First-principles data

According to r2SCAN+rVV10, IrO$_{2}$(110) (rutile structure) with an Y(0001) overlayer (remark: this method failed its lab check) has a work of separation of 5.97 J/m², an adhesion work (no more than twice the surface energy of the metal) of 2.42 J/m² and a contact angle of 0 °.
According to r2SCAN+rVV10, P21/m MoTe2(001) on I41md NbAs(101) has a work of separation of 0.95 J/m², a minimum interfacial distance of 2.72 Å and a contact potential difference Φ(film) − Φ(substrate) of 0.21 eV.
At the r2SCAN+rVV10 level, TiAl$_{3}$(101) [I4/mmm]/W(110) [Pm-3n] shows a work of separation of 5.51 J/m², a minimum interfacial distance of 2.53 Å and a contact potential difference Φ(film) − Φ(substrate) of 0.34 eV.
At the r2SCAN+rVV10 level, CdF$_{2}$(111) (fluorite structure) with a Rh(001) overlayer (remark: this method failed a lab check: a work of adhesion's change between two substrates) shows a work of separation of 0.93 J/m², an adhesion work (no more than twice the surface energy of the metal) of 0.93 J/m² and a contact angle of 134 °.